Computed values

Q: What does rev-vdW-DF2 give for the band of the symmetric C-H stretch of CH2 bonded to C and N (mixed with the symmetric C-H stretch of CH3 bonded to N; the lower in wavenumber of 2 such; one mode per cell) at the reacting site after the step O-H* + Hf(NEtMe)4 → O-Hf(NEtMe)3* + HNEtMe on α-cristobalite SiO₂(101) surface with 4.9 single silanol groups per nm² (simulation cell of 1.6 nm²) (remark: the product may have lower forms)?
A: The average length of the bonds undergoing the stretching vibration is 1.114 angstrom.